Computed values

Calculations on the (010) surface plane of monoclinic TiZrN (space group C2/m) (7.9 Å film) with HSEsol (remark: doubtful: it includes the strain energy of another functional's geometry) yield a surface formation energy of 2.47 J/m2.
With SOGGA, we obtain for the (11-20) surface plane of rhombohedral HoKS2 (space group R-3m) (4.0 Å film) (remark: not the ground state) a highest spin magnetic moment among all atomic sites of 3.777 Bohr magnetons.
With DFT (r2SCAN), we obtain for the (010) surface plane of orthorhombic AuPt2Ca3 (space group Cmmm) (14.7 Å film) a work function φ of 2.63 eV.
With DFT (r2SCAN), we obtain for substitutional Ti on the Pt site in moncheite (platinum ditelluride) (16.7% Ti) an a-axis lattice constant of 4.026 Å, a unit cell dimension c of 5.774 Å, an average distance from the impurity site to the 6 nearest atoms of 2.790 Å and a volumetric strain based on volume per atom of 3.595 %.
With DFT (PBEsol), we obtain for the (10-10) surface plane of trigonal IST (In3SbTe2) (space group P-3m1) (7.5 Å film) an ionization potential of 4.26 eV.
With DFT-LDA, we obtain for a neutral In-on-Pd antisite defect (site 4 of 4) in tetragonal InPd9Mg2 (space group P4/mmm) (24-atom cell, from the pure elements) (remark: doubtful: it includes the strain energy of another functional's geometry) a defect formation energy of -1.24 eV.
With DFT-LDA, we obtain for a neutral Fe interstitial in tetragonal Fe2La2GeSi (space group P4mm) (24-atom cell) a density of states N(E) averaged over approximately EF ± 0.4 eV of 0.920 states/eV per atom.
With DFT (r2SCAN), we obtain for tetragonal Mn3Ba2As2O2 (space group I4/mmm) (remark: not the ground state; doubtful: it relaxed to a cell whose proportions differ from the given one's by over 8%) a magnetic moment of 1.59 μB per atom.